compound  symmetry  case  theory  remark  substitution energy [eV]
ZrSnS2Te2  No. 156  antimony substituting for tin (next to 6 Te), substituted fraction x = 1/8  MACE-MPA-0 (machine-learned potential)  doubtful: it includes the strain energy of another functional's geometry  0.2
Zr2CuS4  No. 141  gold substituting for copper, substituted fraction x = 1/4  rSCAN  doubtful: it includes the strain energy of another functional's geometry  1.1
Cu2O  No. 224  rhodium substituting for copper, substituted fraction x = 1/16  DFT-LDA  doubtful: it includes the strain energy of another functional's geometry  1.3
Ca3NiGa3  No. 2  iron substituting for nickel, substituted fraction x = 1/4  PET-OMat-S (machine-learned potential)  -  1.1
YSc2In3N6  No. 47  arsenic substituting for nitrogen (next to 4 In and 2 Sc), substituted fraction x = 1/24  r2SCAN meta-GGA  -  2.8
VMo7  P4/mmm  Ta substituting for V, 1 in 4  HSE06 hybrid DFT  -  0.0
NbTi5Si6  No. 71  germanium substituting for silicon (site 1 of 3), substituted fraction x = 1/12  HSE06 hybrid DFT  -  0.2
V6GeSb  Pm-3  Si substituting for Sb, 1 in 4  MS-B86bl  -  -0.8